Calculated properties

DFT (r2SCAN) run on Al-site Cl at the coincidence interface of RhAl(110) on O-terminated α-quartz SiO2(0001), most stable solute position, Γ = 1/1.25 atoms/nm², 10:6 interface supercell, twisted by 0°, SiO2 lattice strained 0.9% and -1.1% (remark: an idealized interface, with no sites tried inside the SiO2; the partner has distorted; a lower structure may exist; a lower, rearranged form isn't counted) finished: r_min(Cl–Rh) measured from the solute = 2.35 Å, r_min(Cl–Al) measured from the solute = 2.49 Å, r_min(Cl–O) measured from the solute = 2.84 Å, r_min(Cl–Si) measured from the solute = 3.21 Å, Bader charge of the chlorine solute = -0.53 e, Cl solute Voronoi volume = 19.2 Å³
DFT (r2SCAN) run on Cl at the Rh(111)/TiN(111) coincidence interface with N-terminated TiN, most stable solute position, Γ = 1/1.00 atoms/nm², 16:13 interface supercell, twisted by 13.9°, TiN lattice strained -0.4% and -0.4% (remark: an idealized interface, with no sites tried inside the TiN) finished: r_min(Cl–Rh) measured from the solute = 2.34 Å, r_min(Cl–N) measured from the solute = 2.82 Å, Bader charge of the chlorine solute = -0.39 e, Cl solute Voronoi volume = 13.8 Å³